{"compound": "HCl adsorbed on bare hexagonal La2O3(0001)", "system": "coverage 0.83 per nm², intact", "method": "r2SCAN+rVV10", "remark": "at best metastable, as a reacted form is lower in r2SCAN+rVV10", "length of the shortest adsorbate-to-surface Cl-La bond [Å]": 3.22, "maximum adsorption-induced Cl–H bond length change [Å]": 0.005}